RPBE ΔSCF on r²SCAN+rVV10 geometries predicts that a surface Ta atom (bonded to 5 N, and to Ge of the adsorbate; 0.6 Å below the adsorbate-free surface's top heavy atom) beside reacted GeCl4 (split into Cl2Ge (on Ta) and 2 × Cl (on Ta)) on bare cubic TaN(100), distorted (coverage 0.65 per nm²) (remark: its lab check passed, but had no case like this; the thin slab distorts; the surface is metastable, as it has a lower form; the slab is probably too thin, so it may be 0.4 eV off; other products may be lower) has a ΔBE(Ta 4f7/2) vs. the substrate peak of -0.58 eV.